DFT results

A Ti atom (in Cl3Ti; bonded to 3 Cl, and to 3 O of the surface) of the adsorbed product of the step O-H* + TiCl4 → O-TiCl3* + HCl on amorphous Ta₂O₅ surface at a coverage of 4.7 OH per nm² (surface concentration Γ = 0.79 nm⁻²) was studied in HSE06 ΔSCF on r2SCAN+rVV10 geometries (remark: its lab check passed, but had no case like this; one small patch, and a learned potential made the glass; the surface is metastable, as it has a lower form; its calibration, in a metal, may not carry over; the product may have lower forms; less sure, as electrons probably drifted into a level that the hole pulls down; less sure for a transition metal in a compound), where its E_B(Ti 2p3/2) (adsorbate-free surface E_vac = 0, calibrated to one experimental line) equals 463.08 eV.
Within RPBE ΔSCF on r2SCAN+rVV10 geometries, a surface Ti atom (bonded to H and 8 Si; level with the adsorbate-free surface's top heavy atom) beside intact adsorbed SiH3Cl on bare C54-TiSi2(001) (coverage 0.64 per nm²) (remark: its lab check passed, but had no case like this; the thin slab distorts; the surface is metastable, as it has a lower form; its calibration, in a metal, may not carry over; at best metastable, as a reacted form is lower) is found to have a Ti 2p3/2 core-level binding energy (CLBE, Fermi-level reference, aligned to one measured peak) of 453.93 eV.
Within RPBE ΔSCF on r2SCAN+rVV10 geometries, a surface Ti atom (bonded to 3 O and H, and to Cl of the adsorbate; 0.6 Å above the adsorbate-free surface's top heavy atom) beside intact adsorbed TaCl5 on TiN(111) covered by 2/3 ML O + 1/3 ML OH, both on the N sites that continue the bulk lattice (surface concentration Γ = 1.08 nm⁻²) (remark: its lab check passed, but had no case like this; an idealized termination; its calibration, in a metal, may not carry over; a bond of the surface opens) is found to have a Ti 2p3/2 core-level binding energy (CLBE, Fermi-level reference, aligned to one measured peak) of 455.79 eV.
A surface Ti atom (bonded to 5 O, and to N of the adsorbate; 1.4 Å below the adsorbate-free surface's top heavy atom) beside intact adsorbed HfCp(NMe2)3 on hydroxylated anatase TiO2(001), with 4.7 terminal OH per nm² (coverage 0.78 per nm²) was studied in HSE06 ΔSCF on r2SCAN+rVV10 geometries (remark: its lab check passed, but had no case like this; the real surface's full reconstruction is left out; its calibration, in a metal, may not carry over; at best metastable, as a reacted form is lower; less sure, as electrons probably drifted into a level that the hole pulls down; less sure for a transition metal in a compound), where its E_B(Ti 2p3/2) (adsorbate-free surface E_vac = 0, calibrated to one experimental line) equals 463.55 eV.
A Ti atom (bonded to 4 Cl, and to 2 O of the surface) of intact adsorbed TiCl4 on AlN(10-10), with one OH on each top Al and one H on each top N (coverage 1.08 per nm²) was studied in r2SCAN ΔSCF on r2SCAN+rVV10 geometries (remark: its lab check passed, but had no case like this; the surface is metastable, as it has a lower form; its calibration, in a metal, may not carry over; less sure, as electrons probably drifted into a level that the hole pulls down; less sure for a transition metal in a compound), where its E_B(Ti 2p3/2) (adsorbate-free surface E_vac = 0, calibrated to one experimental line) equals 463.11 eV.
A Ti atom (bonded to 5 N at 1.96 to 2.19 Å and 1 Cl at 2.49 Å; bonded to the added Cl; 2.4 Å into the electrode from the electrode's outer plane) at Cl on N's site (in the electrode's outer plane) in a stack of TiN(001)/m-ZrO₂(010)/TiN(001) stack with 5.5 extra O atoms per nm² was studied in LAK ΔSCF on r2SCAN geometries (remark: atoms' shifts narrowly missed their lab check; one small model of the interface), where its Ti 2p3/2 core-electron binding energy (CEBE) from the Fermi level, with one-line calibration to experiment equals 454.97 eV and its Ti 2p binding energy shift with respect to the average peak position within the electrode without the defect equals 0.05 eV.
A Ti atom (in Cl3Ti; bonded to 3 Cl, and to 2 Ge of the surface) of the adsorbed product of the step TiCl4 → TiCl3* + Cl* on p(2×2) asymmetric-dimer reconstruction of clean Ge(100) (surface concentration Γ = 0.78 nm⁻²) was studied in PBEsol ΔSCF on r2SCAN+rVV10 geometries (remark: its lab check passed, but had no case like this; its calibration, in a metal, may not carry over; the product may have lower forms; less sure, as electrons probably drifted into a level that the hole pulls down; less sure for a transition metal in a compound), where its E_B(Ti 2p3/2) (adsorbate-free surface E_vac = 0, calibrated to one experimental line) equals 460.31 eV.
Within RPBE ΔSCF on r2SCAN+rVV10 geometries, a surface Ti atom (bonded to H and 9 Ti; level with the adsorbate-free surface's top heavy atom; one of 4 alike) beside the adsorbed product of the step H2 → H* + H* (H2 dissociates at a bond to H) on clean (0001) surface of titanium (surface concentration Γ = 0.84 nm⁻²) (remark: its lab check passed, but had no case like this; the product may have lower forms) is found to have a Ti 2p3/2 core-level binding energy (CLBE, Fermi-level reference, aligned to one measured peak) of 453.75 eV and a ΔBE(Ti 2p3/2) vs. the substrate peak of 0.02 eV.